Calculated properties

crystal  symmetry  system  theory  result
orthorhombic SnPbSi2CGe3  Pmm2  1 + 1 superlattice  MACE-MPA-0 (machine-learned potential)  volume per atom 22.2 Å^3/atom
orthorhombic Ti2HfSiS8  Pmma  2 + 2 superlattice  PET-OMAD-S (machine-learned potential)  ΔH_f -1.09 eV atom⁻¹
VCrS4  I-4  1 + 1 superlattice  DFT-LDA  highest spin moment of any atom 1.899 μB
monoclinic Na2Sb2S3Te  Cm  -  PET-OMat-S (machine-learned potential)  volume per atom 26.6 Å^3/atom
monoclinic PdPtNi2Ge4  Pm  2 + 2 superlattice  DFT (PBE)  average distance from Pt to its 10 nearest neighbors 2.732 Å; average distance from Pd to its 10 nearest neighbors 2.729 Å
monoclinic TaNbW2Ge2Si6  Pc  2 + 2 superlattice  r2SCAN meta-GGA  volume per atom 14.4 Å^3/atom
tetragonal Cd2MgZnO4  P-4m2  2 + 2 superlattice  DFT (PBEsol)  density 5.689 g/cm³; average nearest-neighbor distance ⟨d_NN⟩ 2.033 Å; lattice parameter a 3.367 Å; unit-cell parameter c 19.49 Å; average distance from Zn to its 4 nearest neighbors 1.982 Å; average distance from Mg to its 4 nearest neighbors 1.986 Å
Fe2SiP  Pmc21  -  r2SCAN meta-GGA  D(E) averaged from about 0.4 eV below to about 0.4 eV above E_F 0.549 states/eV per atom